Calculated properties

Within LDA, Zr3Pd3Al2Ga [Amm2] is found to have a theoretical band gap of 0.00 eV.